gaseous GaMe3(OH2) / PBE0-D3(BJ) / shortest Ga-C bond in the coordination sphere of the central atom: 1.967 Å / maximum centre–ligand Ga–C bond distance: 1.979 Å / central-atom-to-ligand Ga-O distance: 2.276 Å / IAO atomic charge at the Ga centre: 0.90 e / QTAIM charge on the central Ga: 1.38 e
gaseous GaCpMe2, name: (cyclopentadienyl)dimethylgallium / ωB97X-D3(BJ) / smallest gallium–carbon internuclear separation (central atom to ligand): 1.955 Å / largest Ga–C separation between centre and ligand: 3.144 Å / θ(C–Ga–C): 125 deg / C-Ga-Cp angle (min.): 98 deg / θ_max(C–Ga–Cp): 137 deg
gaseous Ga(MeCp)3 / PBE0-D3(BJ) / shortest Ga-C bond in the coordination sphere of the central atom: 2.014 Å / maximum centre–ligand Ga–C bond distance: 3.382 Å / IAO atomic charge at the Ga centre: 0.89 e / QTAIM charge on the central Ga: 1.30 e
gaseous Ga(MeCp)Me⁺, singlet, cation of: methyl(methylcyclopentadienyl)gallium / ωB97X-D3(BJ) / smallest gallium–carbon internuclear separation (central atom to ligand): 1.923 Å / largest Ga–C separation between centre and ligand: 2.180 Å / C-Ga-MeCp angle: 180 degrees